Computed values

Within harmonic transition-state theory on RPBE//rev-vdW-DF2, the reaction RuO4* → RuO3* + O* on Ru(10-15) precovered with 5.9 Si per nm² (1.35 nm² cell) (remark: the barrier may be far too high, as the top wasn't joined to the reactant; no saddle, as the path falls straight to the products; may be too fast, as any rise to the separated fragments isn't counted) is found to have a log10 of the forward rate constant in s⁻¹ (200 °C) of 7.8, a log10 of the forward rate constant in s⁻¹ (300 °C) of 8.7, a log10 of the forward rate constant in s⁻¹ (400 °C) of 9.3 and a log10 of the reaction probability per collision from the gas (300 °C) of 0.0. A Zn atom (bonded to 3 O; to 4 O without the defect; 3.92 Å from the defect) at an O vacancy (charge +2; the missing O was bonded to 2 Ga and 1 Zn; nearest metals Zn at 2.1 Å, Ga at 2.1 Å, Ga at 2.5 Å, Ga at 3.1 Å and Ga at 3.7 Å) in amorphous Ga-Zn oxide (Ga:Zn = 1:1) was studied in HSE06 on r2SCAN geometries (remark: such values missed their lab check; a learned potential made the glass; includes a lasting rearrangement of the glass), where its quadrupole coupling C_Q of ⁶⁷Zn equals 53.2 MHz. Nb on Hf's site next to interstitial N in monoclinic HfO2 (space group P21/c) (charge -1, spin 1/2, about C1 symmetry, nucleus: Hf with 7 O at 2.05 to 2.24 Å, 4.09 Å from the atom with the most spin) was studied in DD-PBE0 on HSE06 geometries (remark: hardly checked against measurements for such a metal; this charge is never the stable one; the isotropic part lacks core polarization), where its isotropic ¹⁷⁷Hf hyperfine coupling a equals 5.90 MHz and its axial ¹⁷⁷Hf hyperfine coupling b (A∥ = a + 2b) equals 0.55 MHz. Within DFT (PBEsol), a 3-atom Zn cluster on monolayer MoS2 (unreacted with the surface) (remark: the same calculation in r2SCAN+rVV10 missed its lab check; the heaped form may be barely stable, or a saddle) is found to have an energy of the heaped or upright form less the flat-lying form of 0.64 eV.